Computed values

We ran LAK on r2SCAN geometries on an O atom (bonded to 2 In and 2 Zn; 2.67 Å from the defect) at an O vacancy holding two H (charge 0; as two H on metals; the missing O was bonded to 4 In; nearest metals In at 2.1 Å, In at 2.3 Å, In at 2.3 Å, In at 2.5 Å and Zn at 3.5 Å) in amorphous InGaZnO4 of low density (5.53 g/cm³) (remark: such values missed their lab check; a learned potential made the glass; the structure isn't a minimum in HSE06) and found that its ¹⁷O quadrupolar coupling constant C_Q is 1.46 MHz.